Computed values

According to HSE06, Ir-site Pt in CuIrS2 [P21/m, #11] (1/8 substitution) (remark: doubtful) has a computed widest band gap in the vicinity of the Fermi level of 1.255 eV and a computed energy of the lowest unoccupied state relative to the highest occupied state of 0.000 eV.
At the HSE06 level, AuCuIr4Zn6 [C2/m, #12] shows a bulk modulus B of 185 GPa.